Simulation summary

compound; case; functional; remark; result
pristine W(110); "reaction Zr(NMe2)4 → C8H23N4Zr* + H* (by C-H scission; Zr(NMe2)4 = tetrakis(dimethylamido)zirconium) at a full inhibitor layer of butanethiol (bound by BuSH → C4H9S* + ½ H2; 6.1 per nm²), surface cell area 1.48 nm²"; rev-vdW-DF2//r²SCAN+rVV10; "not checked against measurements; from a constrained structure, not a true saddle"; "apparent activation energy relative to the separated reactants 6.92 eV; energy barrier with respect to the adsorbed state 7.35 eV; increase in TS energy caused by the inhibitor, relative to the uninhibited surface, each at its best site 10.13 eV"
bare amorphous HfO₂ substrate; reaction Ru(EtCp)2 → Ru(EtCp)* + EtCp* (Ru(EtCp)2 = bis(ethylcyclopentadienyl)ruthenium), surface cell area 1.19 nm²; r²SCAN+rVV10; "this method missed its lab check on barriers; a lower path may exist; one patch of a glass that a learned potential made"; apparent activation energy relative to the separated reactants 0.92 eV
pristine Ru(0001); "reaction Ru(acac)2(CO)2 → Ru(acac)2(CO)* + CO* (Ru(acac)2(CO)2 = bis(acetylacetonato)dicarbonylruthenium) at a full inhibitor layer of acetic acid (bound by AcOH → C2H3O2* + ½ H2; 7.6 per nm²), surface cell area 1.57 nm²"; optB88-vdW//r²SCAN+rVV10; "not checked against measurements; from a constrained structure, not a true saddle; its electronic state is in doubt; the inhibitors move aside, over an unknown barrier"; "apparent activation energy relative to the separated reactants 5.19 eV; energy barrier with respect to the adsorbed state 5.90 eV; increase in TS energy caused by the inhibitor, relative to the uninhibited surface, each at its best site 8.06 eV"